Computed values

K2 Sb6 Sn2 Zn3 (No. 217) was studied in r²SCAN, where its ρ_calc equals 5.32 g/cm³, its energy relative to the most stable decomposition products equals 37 meV atom⁻¹ and its cohesive energy equals 2.38 eV per atom.

Within r2SCAN+rVV10, the (031) face of Ac1 La1 O2 Te1 (No. 63) is found to have a surface energy per unit area of 0.97 J m⁻².

The (110) face of La1 N4 O2 P2 Sc1 (No. 15) was studied in r²SCAN, where its surface energy per unit area equals 0.91 J m⁻².

Within HSE06 with spin-orbit coupling, Ga1 Si1 Te1 (No. 166) is found to have a minimum direct gap minus fundamental gap from HSE06 with spin-orbit coupling of 0.42 eV and an Eg(HSE06) − Eg(HSE06+SOC) of 0.10 eV.

Ba1 Pd5 (No. 191) was studied in r2SCAN, from the optical spectrum, where its Drude plasma energy ħω_p equals 4.19 eV.

Within r2SCAN+U, NiSiO3 (C2/c) is found to have a highest magnetic moment on any atom of 1.73 μB, a saturation magnetic polarisation Js of 0.00 T and a ferromagnetic stabilization energy relative to the lowest competing magnetic order of -1 meV per magnetic atom.

Within HSE06+D3, P1 Pd1 S1 (No. 60) is found to have a mean atomic volume of 17.2 Å^3/atom.

The (101) face of In3 Li3 Mg2 (No. 115) was studied in r²SCAN, where its surface energy per unit area equals 0.57 J m⁻².

Mo2 Tc3 V3 (No. 47) was studied in revTPSS, where its mean atomic volume equals 14.0 Å^3/atom.

Within Boltzmann equation in r2SCAN+rVV10, As2 Hf1 S2 (No. 166) is found to have a r2SCAN BTE coherent share of κ_lat at 300 K of 0.00 % and a mean relative phonon linewidth at 300 K (dispersion-corrected r2SCAN) of 1.8 %.

Cd9 In4 Na1 (No. 140) was studied in r²SCAN, where its net magnetization equals 0.00 μ_B/atom.

Ag1 Ga1 O12 Pb2 W2 Zn2 (No. 73) was studied in r2SCAN+U, where its compression modulus equals 121 GPa.

Cs1 I1 O3 (No. 31) was studied in r²SCAN, where its compression modulus equals 23 GPa.

Ag6 Ge1 O8 S1 (No. 141) was studied in r²SCAN (remark: only rough, in a semimetal), where its second-highest principal plasma energy divided by the highest equals 0.99.

Sr3LaTi4N8 (Cmm2) was studied in r²SCAN, where its ρ_calc equals 5.11 g/cm³, its energy relative to the most stable decomposition products equals 26 meV atom⁻¹, its cohesive energy equals 5.76 eV per atom and its electronic density of states at the Fermi level N(EF) equals 0.25 per eV per atom.

Within r²SCAN, the (110) face of Ag1 Al1 Mg1 (No. 63) (alternative termination) is found to have an electron work function of 4.30 eV.